DFT results

Y$_8$P$_4$Te$_3$Se (Imm2)
functional: PET-MAD-S 1.6 (machine-learned potential)
speed of sound (shear waves, polycrystal): 2.805 km/s
elastic Debye temperature θ$_D$: 313.5 K

Co$_3$CuAl (P2/m)
functional: PET-OMat-S (machine-learned potential)
speed of sound (shear waves, polycrystal): 3.011 km/s
elastic Debye temperature θ$_D$: 442.3 K

Na4AlGa3P4H4 (Cm)
functional: PET-MAD-S 1.6+D3(BJ) (machine-learned potential)
speed of sound (shear waves, polycrystal): 3.346 km/s
elastic Debye temperature θ$_D$: 430.0 K

Li$_4$Al$_2$Ga$_2$Te$_5$Se$_3$ (P1)
functional: PET-OMat-S (machine-learned potential)
speed of sound (shear waves, polycrystal): 1.928 km/s
elastic Debye temperature θ$_D$: 210.8 K

Sc$_3$TiNiPd$_3$ (C2/c)
functional: PET-OMat-S (machine-learned potential)
speed of sound (shear waves, polycrystal): 2.183 km/s
elastic Debye temperature θ$_D$: 284.2 K

CaMgSn$_2$O$_6$ (R3)
functional: SevenNet-0 (machine-learned potential)
speed of sound (shear waves, polycrystal): 3.259 km/s
elastic Debye temperature θ$_D$: 464.4 K

CoPt$_2$Ni$_2$ (R3m)
functional: GGA-PBEsol
speed of sound (shear waves, polycrystal): 2.640 km/s
elastic Debye temperature θ$_D$: 377.7 K

Ni$_2$Pd$_3$AuZn$_6$ (I4mm)
functional: SevenNet-0 (machine-learned potential)
remark: doubtful: it relaxed to a cell whose proportions differ from the given one's by over 8%
speed of sound (shear waves, polycrystal): 1.385 km/s
elastic Debye temperature θ$_D$: 194.4 K